## α-cristobalite SiO₂(101) surface with 4.9 single silanol groups per nm², band of the C-O stretch of CO bonded to Ru (the higher in wavenumber of 2 such; one mode per cell) at the reacting site after the step O-Ru(C5H5)(CO)2* + H2O → O-Ru(OH)(CO)2* + CpH (earlier: RuCpEt(CO)2 binds at O-H and loses Et as C2H6), cell area 1.6 nm²
r2SCAN+rVV10 results
remark: not checked against measurements; the product may have lower forms
infrared band strength per cell for out-of-plane polarisation: 200 km/mol

## bare Ir(111), band of the antisymmetric N-C stretch of CH3 bonded to N (mixed with the rock of CH3 bonded to N; the higher in wavenumber of 2 such; one mode per cell) at the reacting site after the step SiMe3* → SiMe2* + Me* (earlier: SiMe3(NMe2) dissociates at its bond to NMe2), 1.0 nm² cell
GGA-PBEsol results
remark: not checked against measurements; the product may have lower forms
infrared band strength per cell for out-of-plane polarisation: 0.0 km/mol

## H-terminated Si(110) (apart from the reaction site), band of the antisymmetric deformation of GeH3 bonded to Si (mixed with the antisymmetric deformation of GeH3 bonded to Ge; 2 modes per cell) at the reacting site after the step Ge2H6(g) → GeH3* + GeH3* (at two bonded surface atoms (bare Si and bare Ge)), cell area 1.3 nm²
r2SCAN+rVV10 results
remark: not checked against measurements; the product may have lower forms
infrared band strength per cell for out-of-plane polarisation: 3.3 km/mol

## bare Rh(111), band of the C-H stretch of CH2 bonded to C and two Rh (mixed with the C-H stretch of CH3 bonded to C; the higher in wavenumber of 2 such; one mode per cell) at the reacting site before the step Et* + H* → C2H6 (earlier: C2H6 dissociates at a bond to H), 1.0 nm² cell
rev-vdW-DF2 results
remark: not checked against measurements
infrared band strength per cell for out-of-plane polarisation: 1.2 km/mol

## surface-hydroxylated α-Al₂O₃(0001) with bridge-bonded OH at an areal density of 15.3 nm⁻², band of the bend of OH bonded to two Al (the highest in wavenumber of 4 such; one mode per cell) at the reacting site before the step Ru(chd)(CO)3 → Ru(chd)(CO)2* + CO (chd = 1,3-cyclohexadiene), cell area 1.4 nm²
GGA-PBEsol results
remark: not checked against measurements
infrared band strength per cell for out-of-plane polarisation: 16 km/mol

## bare Ge(100), with buckled dimers (p(2×2)), band of the symmetric Hf-N stretch of N bonded to two C and Hf (mixed with the rock of CH3 bonded to N; symmetric N-C stretch of CH3 bonded to N; one mode per cell) at the reacting site after the step Hf(NMe2)4 → Hf(NMe2)3* + NMe2*, 1.3 nm² cell
r2SCAN+rVV10 results
remark: not checked against measurements; the product may have lower forms
infrared band strength per cell for out-of-plane polarisation: 10 km/mol

## β-Si3N4(0001) with 6.0 NH2 and 6.0 NH per nm², band of the Si-N stretch of NH bonded to Hf and Si (one mode per cell) at the reacting site after the step N-H* + Hf(MeCp)2Me(OMe) → N-Hf(MeCp)2(OMe)* + CH4, 1.5 nm² cell
GGA-PBEsol results
remark: not checked against measurements; the product may have lower forms
infrared band strength per cell for out-of-plane polarisation: 160 km/mol

## bare h-La₂O₃(0001), band of the antisymmetric Mo-O stretch of O bonded to La and Mo (2 modes per cell) at the reacting site after the step MoO2Cl2 → MoO2Cl* + Cl*, cell area 1.2 nm²
rev-vdW-DF2 results
remark: not checked against measurements; the product may have lower forms
infrared band strength per cell for out-of-plane polarisation: 0.9 km/mol

## bare GaAs(110) surface, band of the umbrella of CH3 bonded to Si (3 modes per cell) at the reacting site after the step SiMe3(NMe2) → SiMe3* + NMe2*, cell area 1.4 nm²
GGA-PBEsol results
remark: not checked against measurements; the product may have lower forms; rough, from few k-points
integrated IR absorption intensity per cell, summed over both in-plane polarisations: 80 km/mol

## amorphous InGaZnO₄ surface carrying 6.9 × 10¹⁴ OH/cm², band of the bend of OH bonded to Ga and Mo (one mode per cell) at the reacting site before the step O-H* + O-MoO2Cl* → (O)2MoO2* + HCl (earlier: MoO2Cl2 binds at O-H and loses Cl as HCl), cell area 1.2 nm²
GGA-PBEsol results
remark: not checked against measurements; one small patch, and a learned potential made the glass; rough, from few k-points
integrated IR absorption intensity per cell, summed over both in-plane polarisations: 200 km/mol

## hydroxylated m-ZrO₂(001) (7.5 μ-OH per nm²), band of the bend of OH bonded to Mo and two Zr (mixed with the bend of OH bonded to two Zr; the higher in wavenumber of 2 such; one mode per cell) at the reacting site after the step O-H* + MoO2Cl2 → O-MoO2Cl* + HCl, cell area 1.1 nm²
r2SCAN+rVV10 results
remark: not checked against measurements; the product may have lower forms
infrared band strength per cell for out-of-plane polarisation: 41 km/mol

## clean Mo(110), band of the umbrella of CH3 bonded to In and Mo (one mode per cell) at the reacting site after the step InMe3 → InMe2* + Me*, cell area 1.1 nm²
rev-vdW-DF2 results
remark: not checked against measurements; the product may have lower forms
infrared band strength per cell for out-of-plane polarisation: 0.2 km/mol